Computed values

We ran r2SCAN meta-GGA on Cs2LiCdF6 (cesium lithium cadmium fluoride) (space group I4/mmm) and found that its E_f is -2.55 eV atom⁻¹.

When Al3AsSb2 (space group I-4m2) (-3.6% biaxial strain in the (001) plane) is calculated with optB86b-vdW, the mean atomic volume is 26.5 Å^3/atom.

We ran DFT (PBEsol) on SnSi2 (tin silicide) (space group Imm2) (on the lattice of GeSi2) and found that its N(E) within ~0.2 eV of EF is 0.036 states/eV per atom.

We ran HSE06 hybrid DFT on SrAuP (strontium gold phosphide) (space group P-6m2) and found that its lowest optical phonon frequency at Γ (imaginary shown as negative) is 100.8 1/cm.

When In3AlSb2Te6 (space group C2/m) is calculated with GAM (remark: doubtful: it relaxed to a cell whose proportions differ from the given one's by over 8%), the mean atomic volume is 35.5 Å^3/atom.

We ran HSE06 hybrid DFT on AlGaCu2Se2S2 (space group P1) and found that its mean atomic volume is 20.4 Å^3/atom.

When MoWSiGe3 (space group Cm) is calculated with HSEsol, the lowest optical phonon frequency at Γ (imaginary shown as negative) is 132.2 1/cm.

When ZrTiSnS6 (zirconium titanium tin sulfide) (space group P3m1) is calculated with rVV10 (remark: doubtful), the conduction-band effective mass is 0.88 m_0.

When KNaLi2Te2 (potassium sodium lithium telluride) (space group P4mm) is calculated with WC, the conduction-band effective mass is 0.24 m_0.

When Zn5CdSTe3Se2 (space group Cm) is calculated with PET-OMAD-S (machine-learned potential), the E_f is -0.51 eV atom⁻¹.

We ran PBEsol+U on BaTaBiO6 (space group P312) and found that its hole effective mass mh* harmonically averaged over directions is 2.059 m_0.

When ordered Mg0.2Zn0.8S (space group I-4) is calculated with PET-OMAD-S (machine-learned potential), the lowest optical phonon frequency at Γ (imaginary shown as negative) is 91.83 1/cm.

We ran r2SCAN-L on CaSrNH (space group R3m) (remark: doubtful) and found that its hole effective mass mh* harmonically averaged over directions is 3.538 m_0.

When Hf3ZrO (hafnium zirconium oxide) (space group Pm-3m) is calculated with TPSS, the E_f is -1.12 eV atom⁻¹.

When Zn4SSeTe2 (space group I-42m) is calculated with DFT (PBEsol), the B0 is 59 GPa.

We ran r2SCAN meta-GGA on Al3InN3Sb (space group P3m1) and found that its calculated bandgap energy is 0.00 eV.